Ru (ruthenium) (P6$_{3}$/mmc), cleavage along a (0001) plane doped with Ta at Ru sites, tantalum sheet concentration 5.26/nm², equivalent to 1 in every 3 primitive planar cells, neutral supercell, split at an interlayer distance of 2.13 Å by DFT-r2SCAN (remark: this method missed its lab check) → change in relaxed ideal work of fracture per Ta atom (energy at the new surface minus that in the bulk, negative if embrittling) -0.28 eV, change in relaxed work of separation ΔW$_{sep}$/W$_{sep}$,0 relative to the pure crystal -4.2 %